Simulation summary

Calculations on $\mathrm{V_{Si}}$–$\mathrm{H_{i}}$ in α-quartz SiO$_{2}$ (lowest formation energy configuration for each q) with HSE (remark: depends on the cell's size; not checked against measurements) yield an Ω$_{rel}$ at q = 0 of -12.7 Å^3. Calculations on $\mathrm{F_{O}}$–$\mathrm{Sr_{Hf}}$ in ferroelectric orthorhombic HfO$_{2}$ (lowest formation energy configuration for each q) with HSE (remark: not checked against measurements) yield a relaxation volume in charge state -1 with the Fermi level at the valence band maximum of 13.3 Å^3, a defect relaxation volume in charge state -1 at E$_{F}$ = E$_{CBM}$ of 11.9 Å^3, a gradient of formation energy against tensile biaxial strain, (001) plane, charge -1, p-type limit (E$_{F}$ at VBM) of -233 meV/% and a ∂E$_{form}$/∂ε for [100] uniaxial loading with free lateral relaxation, tensile strain positive, charge -1, Fermi energy at the VBM of -56 meV/%. Calculations on the rearranged defect that replaces one Al with Cl in AuAl [P2$_{1}$/m] (unit cell angle β = 92°) with r²SCAN (remark: another form has nearly the same energy) yield a ΔV$_{rel}$, 240-site supercell of 16.5 Å^3, a shortest defect–Al distance of 2.27 Å and a Bader charge of the Cl defect atom of -0.95 e. With r²SCAN, we obtain for migration of the Br interstitial in TaC [Fm$\bar{3}$m] (Br on the C site with that atom kicked out in the ground state, at the highest saddle point for 3D diffusion, where Br has 4 C and 4 Ta neighbors) (remark: rough, from a coarse k-mesh) a relaxation volume of 28.4 Å^3. With DD-r2SCAN, we obtain for Mg on Ga's site next to Zn on Ga's site in wurtzite GaN [P63mc] (in its lowest form at each charge) (remark: not checked against measurements) a relaxation volume in charge state -1 with the Fermi level at the valence band maximum of 5.2 Å^3, a defect relaxation volume in charge state -1 at E$_{F}$ = E$_{CBM}$ of -0.8 Å^3, a gradient of formation energy against tensile biaxial strain, (001) plane, charge -1, p-type limit (E$_{F}$ at VBM) of -52 meV/%, a minimum ∂E$_{form}$/∂ε over orientations, uniaxial tension along [100] with lateral relaxation, charge state -1, Fermi level at E$_{v}$ of -42 meV/% and a formation energy change per unit tensile strain under [100] uniaxial stress, highest value over orientations, q = -1, E$_{F}$ at the valence band maximum of 24 meV/%. With HSE, we obtain for $\mathrm{Ga_{Zr}}$–$\mathrm{Ta_{Zr}}$ in monoclinic ZrO$_{2}$ (lowest formation energy configuration for each q) (remark: not checked against measurements) an Ω$_{rel}$ at q = 0 of -6.4 Å^3, a slope of the defect formation energy versus biaxial strain in the (001) plane (tensile positive) for charge state 0 of 206 meV/% and a strain coefficient of the formation energy for uniaxial stress along [100], tension positive, charge state q = 0 of 49 meV/%. Calculations on $\mathrm{Hf_{C}}$ in C [Fd$\bar{3}$m] (lowest formation energy configuration for each q) with HSE yield a relaxation volume in charge state -1 with the Fermi level at the valence band maximum of 16.3 Å^3, a defect relaxation volume in charge state -1 at E$_{F}$ = E$_{CBM}$ of 15.5 Å^3, a minimum dE_f/dε over defect orientations for biaxial tensile strain in the (001) plane, q = -1, E$_{F}$ at the VBM of -890 meV/%, a biaxial strain coefficient of the defect formation energy ((001) plane, tensile positive), highest value over all orientations, charge state -1, Fermi energy at the valence-band edge of -753 meV/%, a minimum ∂E$_{form}$/∂ε over orientations, uniaxial tension along [110] with lateral relaxation, charge state -1, Fermi level at E$_{v}$ of -441 meV/% and a formation energy change per unit tensile strain under [110] uniaxial stress, highest value over orientations, q = -1, E$_{F}$ at the valence band maximum of -373 meV/%. With HSE, we obtain for S on N's site next to Zr on Al's site in wurtzite AlN [P63mc] (in its lowest form at each charge) (remark: not checked against measurements) an Ω$_{rel}$ at q = 0 of 22.0 Å^3, a slope of the defect formation energy versus biaxial strain in the (001) plane (tensile positive) for charge state 0 of -462 meV/% and a strain coefficient of the formation energy for uniaxial stress along [100], tension positive, charge state q = 0 of -164 meV/%. With r²SCAN, we obtain for $\mathrm{Al_{La}}$–$\mathrm{Zr_{La}}$ in hexagonal La$_{2}$O$_{3}$ (lowest formation energy configuration for each q) (remark: not checked against measurements) a relaxation volume in charge state -1 with the Fermi level at the valence band maximum of -7.9 Å^3, a defect relaxation volume in charge state -1 at E$_{F}$ = E$_{CBM}$ of -8.2 Å^3, a gradient of formation energy against tensile biaxial strain, (001) plane, charge -1, p-type limit (E$_{F}$ at VBM) of 185 meV/%, a minimum ∂E$_{form}$/∂ε over orientations, uniaxial tension along [100] with lateral relaxation, charge state -1, Fermi level at E$_{v}$ of -27 meV/% and a formation energy change per unit tensile strain under [100] uniaxial stress, highest value over orientations, q = -1, E$_{F}$ at the valence band maximum of 67 meV/%. With HSE, we obtain for interstitial Co in rhombohedral LaAlO3 [R-3c] (in the lowest form on its migration path) (remark: rough, as the host's stress is far from linear; a rival form or path lies close; depends on the cell's size; not checked against measurements) an Ω$_{rel}$ at q = 0 of 12.5 Å^3. Calculations on $\mathrm{C_{O}}$–$\mathrm{Ca_{Al}}$ in corundum (Al$_{2}$O$_{3}$) (lowest formation energy configuration for each q) with HSE (remark: not checked against measurements) yield a relaxation volume in charge state -1 with the Fermi level at the valence band maximum of 17.8 Å^3 and a defect relaxation volume in charge state -1 at E$_{F}$ = E$_{CBM}$ of 9.6 Å^3. With r²SCAN, we obtain for $\mathrm{Hf_{Si}}$–$\mathrm{O_{i}}$ in β-Si$_{3}$N$_{4}$ [P6$_{3}$/m] (lowest formation energy configuration for each q) (remark: not checked against measurements) an Ω$_{rel}$ at q = 0 of 14.2 Å^3, a slope of the defect formation energy versus biaxial strain in the (001) plane (tensile positive) for charge state 0 of -274 meV/%, a dE_f/dε for uniaxial stress ∥ [100] (ε > 0 in tension, q = 0, min. over orientations) of -114 meV/% and a strain derivative of the defect formation energy for uniaxial stress along [100] (tensile strain positive), charge state 0, maximum over defect orientations of -41 meV/%. Calculations on O on Ge's site at the intrinsic stacking fault on (111) in Ge [Fd-3m] (charge 0) with r2SCAN (VASP) yield a relaxation volume at a bulk-like site far from the fault plane of -12.6 Å^3. Calculations on $\mathrm{F_{O}}$–$\mathrm{Zr_{Sc}}$ in cubic Sc$_{2}$O$_{3}$ [Ia$\bar{3}$] (lowest formation energy configuration for each q) with HSE (remark: not checked against measurements) yield an Ω$_{rel}$ at q = 0 of 7.2 Å^3, a (dE_f/dε_∥)_min over orientations, (001) biaxial strain, tension positive, q = 0 of -102 meV/%, a largest (most positive or least negative) strain derivative of the formation energy among defect orientations, (001) biaxial tension, q = 0 of -88 meV/%, a dE_f/dε for uniaxial stress ∥ [110] (ε > 0 in tension, q = 0, min. over orientations) of -52 meV/% and a strain derivative of the defect formation energy for uniaxial stress along [110] (tensile strain positive), charge state 0, maximum over defect orientations of -15 meV/%. Calculations on $\mathrm{Al_{Zr}}$–$\mathrm{Y_{Zr}}$ in ordered Hf$_{0.5}$Zr$_{0.5}$O$_{2}$ [Pc] (ordered alloy, lowest-energy configuration for each charge state) with DD-r2SCAN (remark: the pair may not be bound; not checked against measurements) yield a relaxation volume in charge state -2 with the Fermi level at the valence band maximum of 4.3 Å^3, a defect relaxation volume in charge state -2 at E$_{F}$ = E$_{CBM}$ of 0.0 Å^3, a gradient of formation energy against tensile biaxial strain, (001) plane, charge -2, p-type limit (E$_{F}$ at VBM) of -73 meV/% and a ∂E$_{form}$/∂ε for [100] uniaxial loading with free lateral relaxation, tensile strain positive, charge -2, Fermi energy at the VBM of -6 meV/%. With r²SCAN, we obtain for migration of the He interstitial in WC [P$\bar{6}$m2] (top of the minimum-energy path for diffusion along [001], 3 C and 6 W in the coordination shell of He) (remark: rough, from a coarse k-mesh) a relaxation volume of 4.8 Å^3.